Q: What does harmonic transition-state theory on optB88-vdW//rev-vdW-DF2 give for CH3N(CH2)CHCH(CH3)O_ads → CH3CH(O)CHN(CH2)CH2_ads + H_ads on silicon-terminated NiSi2(111) (remark: the same calculation in rev-vdW-DF2 missed its lab check on barriers; the barrier may be too low, as DFT didn't follow the whole path)?
A: The log10 k_fwd (s⁻¹) at 200 °C is 4.4, the log10 k_fwd (s⁻¹) at 300 °C is 5.7, the log10 k_fwd (s⁻¹) at 400 °C is 6.7 and the log10(k_rev/s⁻¹) at 300 °C, per site at unit coverages is 5.4.

Task: estimate the harmonic transition-state theory on optB88-vdW//rev-vdW-DF2 result for the reaction Ni(iPr-amd)* + H* → Ni* + HiPr-amd* on Al/Ni-terminated NiAl(110) (HiPr-amd: N,N'-diisopropylacetamidine, iPr-amd: N,N'-diisopropylacetamidinate) (remark: the same calculation in rev-vdW-DF2 missed its lab check on barriers; the saddle is only one stage's, and another may be higher; a much lower path may exist; DFT didn't follow the whole path).
Answer: log10 of the forward rate constant in s⁻¹ at 200 °C, per site at unit coverages -1.7, log10 of the forward rate constant in s⁻¹ at 300 °C, per site at unit coverages 0.9, log10 of the forward rate constant in s⁻¹ at 400 °C, per site at unit coverages 2.8 and log10(k_rev/s⁻¹) at 300 °C, per site at unit coverages 5.4

Task: estimate the harmonic transition-state theory on optB88-vdW//rev-vdW-DF2 result for the reaction SiCl(CH3)3* → Si(CH3)3* + Cl* on Cu(111) (remark: the same calculation in rev-vdW-DF2 missed its lab check on barriers).
Answer: log10 k_fwd (s⁻¹) at 200 °C 1.0, log10 k_fwd (s⁻¹) at 300 °C 2.9, log10 k_fwd (s⁻¹) at 400 °C 4.3, log10(k_rev/s⁻¹) at 300 °C, per site at unit coverages 3.0 and base-10 logarithm of the reactive sticking coefficient at 300 °C -8.2

Task: estimate the harmonic transition-state theory on RPBE//rev-vdW-DF2 result for decomposition of adsorbed HCOOH to adsorbed HCO and adsorbed OH on the Mo(111) surface.
Answer: log10 k_fwd (s⁻¹) at 200 °C 12.7, log10 k_fwd (s⁻¹) at 300 °C 12.8, log10 k_fwd (s⁻¹) at 400 °C 12.9, log10(k_rev/s⁻¹) at 300 °C, per site at unit coverages 5.3 and base-10 logarithm of the reactive sticking coefficient at 300 °C 0.0

Task: estimate the harmonic transition-state theory on r2SCAN+rVV10//rev-vdW-DF2 result for the surface reaction CH2NCH_ads → CH2_ads + HCN_ads at the Hf/N-terminated (100) surface of HfN (remark: the same calculation in rev-vdW-DF2 missed its lab check on barriers; the program warned about an electronic state).
Answer: log10 k_fwd (s⁻¹) at 200 °C 6.2, log10 k_fwd (s⁻¹) at 300 °C 7.4, log10 k_fwd (s⁻¹) at 400 °C 8.3 and log10(k_rev/s⁻¹) at 300 °C, per site at unit coverages 2.7

Q: What does harmonic transition-state theory on r2SCAN+rVV10//rev-vdW-DF2 give for CH2C(CH)NCH_ads → CHC(CH)NCH_ads + H_ads on silicon-terminated CoSi2(111) (remark: the same calculation in rev-vdW-DF2 missed its lab check on barriers)?
A: The log10 k_fwd (s⁻¹) at 200 °C is 5.1, the log10 k_fwd (s⁻¹) at 300 °C is 6.6, the log10 k_fwd (s⁻¹) at 400 °C is 7.6 and the log10(k_rev/s⁻¹) at 300 °C, per site at unit coverages is 8.4.

Q: What does harmonic transition-state theory on RPBE//rev-vdW-DF2 give for the reaction Mo(NH3)(CO)2* → Mo(CO)2* + NH3* on Mo/N-terminated β-Mo2N(001) (remark: the surface itself rearranges)?
A: The log10 k_fwd (s⁻¹) at 200 °C is 2.9, the log10 k_fwd (s⁻¹) at 300 °C is 4.8 and the log10 k_fwd (s⁻¹) at 400 °C is 6.2.

Q: What does harmonic transition-state theory on rev-vdW-DF2 give for the dissociation of TiBr4* into TiBr3* and Br* on the Si-terminated TiSi(210) surface (lattice parameters b < c < a) (remark: this method missed its lab check on barriers)?
A: The log10 k_fwd (s⁻¹) at 200 °C is 11.1, the log10 k_fwd (s⁻¹) at 300 °C is 11.4, the log10 k_fwd (s⁻¹) at 400 °C is 11.6, the log10(k_rev/s⁻¹) at 300 °C, per site at unit coverages is 8.7 and the base-10 logarithm of the reactive sticking coefficient at 300 °C is 0.0.

Q: What does harmonic transition-state theory on r2SCAN+rVV10//rev-vdW-DF2 give for CH2OH_ads → CHOH_ads + H_ads on silicon-terminated Mo5Si3(110) (remark: the same calculation in rev-vdW-DF2 missed its lab check on barriers; the barrier may be too low, as DFT didn't follow the whole path)?
A: The log10 k_fwd (s⁻¹) at 200 °C is 7.1, the log10 k_fwd (s⁻¹) at 300 °C is 8.2, the log10 k_fwd (s⁻¹) at 400 °C is 9.0 and the log10(k_rev/s⁻¹) at 300 °C, per site at unit coverages is 7.2.

Q: What does harmonic transition-state theory on rev-vdW-DF2 give for the H-transfer step from adsorbed Rh(CH2CHCH2)(CO)2 to the Rh(211) surface, Rh(CH2CHCH2)(CO)2* → Rh(CH2CHCH)(CO)2* + H* (remark: this method missed its lab check on barriers)?
A: The log10 k_fwd (s⁻¹) at 200 °C is 9.6, the log10 k_fwd (s⁻¹) at 300 °C is 10.2, the log10 k_fwd (s⁻¹) at 400 °C is 10.6, the log10(k_rev/s⁻¹) at 300 °C, per site at unit coverages is 8.5 and the base-10 logarithm of the reactive sticking coefficient at 300 °C is 0.0.

Q: What does harmonic transition-state theory on r2SCAN+rVV10//rev-vdW-DF2 give for the reaction SiH3SiH2* → SiH3* + SiH2* on Mo/Si-terminated tetragonal MoSi2(110) (remark: the same calculation in rev-vdW-DF2 missed its lab check on barriers; an adsorbate has partly split)?
A: The log10 k_fwd (s⁻¹) at 200 °C is 6.1, the log10 k_fwd (s⁻¹) at 300 °C is 7.3 and the log10 k_fwd (s⁻¹) at 400 °C is 8.2.

Q: What does harmonic transition-state theory on optB88-vdW//rev-vdW-DF2 give for the reaction CH3NH* → CH3N* + H* on Ir(111) (remark: the same calculation in rev-vdW-DF2 missed its lab check on barriers)?
A: The log10 k_fwd (s⁻¹) at 200 °C is 4.5, the log10 k_fwd (s⁻¹) at 300 °C is 6.1, the log10 k_fwd (s⁻¹) at 400 °C is 7.2 and the log10(k_rev/s⁻¹) at 300 °C, per site at unit coverages is 1.0.